DFT results

Formula & Case & Method & Remark & Result \\
\hline
amorphous Ga-Zn-O with Ga:Zn = 5:1 & Ga atom (bonded to 4 O at 1.82 to 1.87 Å) (the higher in coupling of 2 such), defect-free, quenched sample 5 & r²SCAN & such values missed their lab check; a learned potential made the glass & quadrupole coupling C_Q of ⁷¹Ga 20.1 MHz; field-gradient asymmetry η 0.67 \\
amorphous In-Ga-O with In:Ga = 1:5 & Ga atom (bonded to 5 O; to 4 O without the defect; 3.85 Å from the defect) at an O vacancy (charge 0; the missing O was bonded to 3 Ga; nearest metals Ga at 1.4 Å, Ga at 1.8 Å, Ga at 2.2 Å, Ga at 3.4 Å and Ga at 3.4 Å) & HSE06 on r2SCAN geometries & such values missed their lab check; a learned potential made the glass & quadrupole coupling C_Q of ⁷¹Ga -23.2 MHz \\
amorphous Ga-Zn-O with Ga:Zn = 2:1 & Ga atom (bonded to 4 O; 3.46 Å from the defect) at interstitial H (charge +1; as a hydroxyl; nearest metals Ga at 2.4 Å, Ga at 2.5 Å, Zn at 2.5 Å, Ga at 2.6 Å and Ga at 3.4 Å) & HSE06 on r2SCAN geometries & such values missed their lab check; a learned potential made the glass; includes a lasting rearrangement of the glass & quadrupole coupling C_Q of ⁷¹Ga 20.1 MHz \\
amorphous In-Ga-O with In:Ga = 1:2 & Ga atom (neighbours O at 1.81, 1.95 and 1.96 Å; H at 1.54 Å; nearest metal Ga at 3.11 Å; 1.54 Å from the defect) at an O vacancy holding one H (charge -1; as H on metal; the missing O was bonded to 3 Ga; nearest metals Ga at 1.9 Å, Ga at 2.2 Å, Ga at 2.5 Å, Ga at 2.5 Å and Ga at 2.9 Å) & HSE06 on r2SCAN geometries & such values missed their lab check; a learned potential made the glass; metals trap two of the electrons, and in HSE06 such forms are almost never as stable as charge +1; includes a lasting rearrangement of the glass & quadrupole coupling C_Q of ⁷¹Ga -40.1 MHz; field-gradient asymmetry η 0.40 \\
a-In–Ga–Zn–O with cation ratio In:Ga:Zn = 1:4:1 & Ga atom (bonded to 4 O; 2.76 Å from the defect) at interstitial H (charge -1; as a hydroxyl; nearest metals Ga at 2.4 Å, Zn at 2.5 Å, Ga at 2.8 Å, In at 2.8 Å and Zn at 3.0 Å) & r²SCAN & such values missed their lab check; a learned potential made the glass; metals trap two of the electrons, and in HSE06 such forms are almost never as stable as charge +1 & quadrupole coupling C_Q of ⁷¹Ga 19.2 MHz; field-gradient asymmetry η 0.47 \\
amorphous Ga2O3 & Ga atom (bonded to 5 O at 1.86 to 2.01 Å), defect-free, quenched sample 7 & HSE06 on r2SCAN geometries & such values missed their lab check; a learned potential made the glass & quadrupole coupling C_Q of ⁷¹Ga -7.0 MHz \\
amorphous Ga-Zn-O with Ga:Zn = 1:1 & Ga atom (bonded to 5 O; to 4 O without the defect; 2.37 Å from the defect) at interstitial H (charge -1; as a hydroxyl; nearest metals Zn at 2.4 Å, Ga at 2.4 Å, Zn at 2.4 Å, Zn at 2.6 Å and Ga at 3.2 Å) & r²SCAN & such values missed their lab check; a learned potential made the glass; metals trap two of the electrons; includes a lasting rearrangement of the glass & quadrupole coupling C_Q of ⁷¹Ga -25.4 MHz; field-gradient asymmetry η 0.62 \\
a-In–Ga–Zn–O with cation ratio In:Ga:Zn = 3:2:1 & Ga atom (bonded to 5 O; 3.08 Å from the defect) at interstitial H (charge +1; as a hydroxyl; nearest metals Ga at 2.4 Å, Zn at 2.5 Å, Ga at 2.8 Å, Zn at 2.9 Å and Ga at 3.1 Å) & LAK on r2SCAN geometries & such values missed their lab check; a learned potential made the glass & quadrupole coupling C_Q of ⁷¹Ga 5.6 MHz \\